DFT results

[r2SCAN meta-GGA] V2Mn (I4/mmm): calculated Eg = 0.00 eV